Simulation summary

amorphous HfO2 capacitor with TiN(001) electrodes and 5.2 excess O atoms per nm², added O atom (bonded to 2 Ti at 1.87 to 1.90 Å and 1 Hf at 2.09 Å; 1.5 Å into the amorphous HfO2 from the electrode's outer plane) at interstitial O (1.5 Å into the amorphous HfO2 from the electrode's outer plane) in a stack
functional: r²SCAN ΔSCF
remark: atoms' shifts narrowly missed their lab check; one small model of the interface; the stack has a lower, rebuilt form; includes a wider rearrangement of the stack; atoms move off their sites; the oxide's binding energies are probably too high
Fermi-level-referenced O 1s binding energy (calibrated with one measured line): 529.69 eV

complex of added chlorine and a trivalent silicon center (back-bonded to three C) near the interface in SiO2-covered polar-face 4H-SiC, 0.8 Å into the 4H-SiC from interface 1, the Si face, (0001), of 4H-SiC against SiO2
functional: r2SCAN
remark: one site in one model; shallow levels aren't counted; a lower structure may be missing
energetically favored charge state across the whole 4H-SiC bandgap: 0.00 e

hydrogen interstitial (H_i) in amorphous In-Zn oxide with In:Zn = 1:5, mean over samples
functional: HSE06 + transition-state theory with r²SCAN prefactors
remark: a learned potential made the glass; the activation energy is too high, to judge by measurements
log10 D (cm²/s) at 100 °C, q = +1: -16.7
log10 D (cm²/s) at 200 °C, q = +1: -13.5
log10 D (cm²/s) at 300 °C, q = +1: -11.4
log10 D (cm²/s) at 400 °C, q = +1: -10.0

a shorted capacitor of wurtzite Al0.67Sc0.33N (0001) between Pt(111) electrodes, 8 cation planes thick, ordered alloy with zigzag chains of the rarer cation, fcc Pt strained to fit the film, abrupt single-domain model, with 1/3 N added for each outermost cation at its top interface, polarized toward the top interface, planes counted from the interface that the polarization points away from
functional: r²SCAN+rVV10
remark: not checked against measurements
electronic density of states D(EF) in cation layer 1: 0.021 per eV per cation
electronic density of states D(EF) in cation layer 2: 0.0031 per eV per cation
electronic density of states D(EF) in cation layer 3: 0.00037 per eV per cation
electronic density of states D(EF) in cation layer 4: 8.3e-05 per eV per cation
electronic density of states D(EF) in cation layer 5: 9.7e-05 per eV per cation
electronic density of states D(EF) in cation layer 6: 0.00034 per eV per cation

bare Ru(0001), reaction RuO4 → RuO3* + O* at a full inhibitor layer of iodoethane (bound by EtI → C2H4* + I* + ½ H2; 2.5 per nm²), 1.57 nm² cell
functional: r²SCAN+rVV10
remark: not checked against measurements; from a constrained structure, not a true saddle; the inhibitors move aside, over an unknown barrier
apparent barrier (transition state vs. separated reactants): -3.86 eV
transition-state energy difference between the inhibited and uninhibited surfaces (inhibited − uninhibited, each at its best site): 1.41 eV

lanthanum-doped Al0.83Sc0.17N, rocksalt phase, doping level 4.17% of cation sites, stress-free, one quasi-random Al38Sc8La2N48 cell
functional: r²SCAN+rVV10
cell volume normalised by the number of cation sites: 18.66 Å³

gas-phase dissociation RuCp(dmpd) → Ru(dmpd) + Cp, dmpd: 2,4-dimethylpentadienyl
functional: r²SCAN-D4//ωB97X-D3(BJ)
remark: not checked against measurements
BDE at 0 K: 5.21 eV

initially bare Si0.5Ge0.5(100), with buckled dimers (p(2×2)), after adsorbing 6.5 F per nm², removal of one surface atom as SiF4(g), 1.23 nm² cell
functional: RPBE//r²SCAN+rVV10
remark: not checked against measurements; a rebuilt layer, which a real surface needn't reach; an upper bound; one random arrangement of the alloy
lowest-energy removal cost among the sites examined, any ligands taken off the surface: 0.90 eV

gas-phase complex formed between C6H5NH2 and cyclic OSiH2OSiH2 before they react to yield C6H5NHSiH2OSiH2OH, singlet; second reactant: a molecular model of a siloxane ring of two Si; surface modeled: silica
functional: ωB97X-D3(BJ)
Si-N bond distance (bond that forms during the reaction): 2.21 Å
Si–N Mayer BO (bond made in the reaction): 0.40

the reaction cyclo[CH2CH2CH2CH2CHCH]* → cyclo[CH2CH2CH2CHCHCH]* + H* on Ir(211)
functional: harmonic transition-state theory on rev-vdW-DF2
remark: this method missed its lab check on barriers
lg(k_fwd/s⁻¹) at 200 °C: 11.7
lg(k_fwd/s⁻¹) at 300 °C: 12.0
lg(k_fwd/s⁻¹) at 400 °C: 12.1
300 °C reverse rate constant per site at unit coverages, log10(k/s⁻¹): 2.9
log10 of the reactive sticking coefficient at 300 °C: 0.0

outward hopping of atomic H at the Cu(100) facet, 1.7 H atoms/nm², from its most stable site 2.15 to 4.3 Å deep to that up to 2.15 Å deep
functional: BEEF-vdW on rescaled rev-vdW-DF2 geometries
overall activation barrier Ea (not ZPE-corrected): 0.37 eV

gas-phase fragmentation of the AgF2⁻ anion to F⁻ and neutral AgF
functional: ωB97M-V//ωB97X-D3(BJ)
remark: not checked against measurements
ΔE of dissociation at 0 K: 3.10 eV

magnesia (Fm-3m), in tension along [100], other stresses relaxed
functional: r2SCAN
remark: past the first instability in r2SCAN
ΔV/V0 at 12.5% tensile strain: 7.5 %
ΔV/V0 at 15% tensile strain: 9.2 %
ΔV/V0 at 17.5% tensile strain: 10.9 %
ΔV/V0 at 20% tensile strain: 12.6 %
ΔV/V0 at 22.5% tensile strain: 14.4 %

amorphous SiO2 surface bearing 4.1 OH groups per nm², reaction O-H* + RuO4 → O-RuO3(OH)* at a full inhibitor layer of butyl(dimethylamino)dimethylsilane (bound by SiMe2(nBu)(NMe2) + H* → SiC6H15* + C2H7N; 2.1 per nm²), 1.45 nm² cell, gas at 10 Pa
functional: transition-state theory on HSE06-D3(BJ)//r²SCAN+rVV10
remark: not checked against measurements; one patch of a glass that a learned potential made; the slab has a lower form; with estimated vibrations
lg(k/s⁻¹) for the reaction starting from the adsorbed state, 250 °C: -4.3

chlorine-terminated Si(111) surface, reaction Si2H6(g) + Cl* → SiH3* + SiH3Cl(g) (exchange with a surface group; the two bonds swap partners) at a surface Si atom, 1.15 nm² cell
functional: rev-vdW-DF2//r²SCAN+rVV10
remark: not checked against measurements
energy of the separated products relative to the separated reactants: -0.28 eV

Pca2₁ ZrO2 with 6.25% Ga on cation sites, compensated by vacancies on 1.56% of O sites, (111) film at -1% biaxial strain, one quasi-random Zr30Ga2O63 cell, single domain, axis 1 the long one and 3 along the polarization as counted from fluorite
functional: r2SCAN
remark: not checked against measurements; the polar phase is strongly distorted; functionals disagree widely
d33,f along the film normal: -9.16 pm/V